## Ag₃In₂Ge (P6/mmm)
DFT-PBEsol results
minimum optical phonon frequency ω_min at the Γ point (imaginary modes negative): -46.65 1/cm